Computed values

| Crystal | Symmetry | Case | Theory | Relative energy vs. the P1 ordering with 59% heteroatomic pairs [meV/atom] |
|---|---|---|---|---|
| Co2Ni3Pt5Cu6 | P1 | P1 order with 62% unlike pairs | EAM (force field) | 7.533 |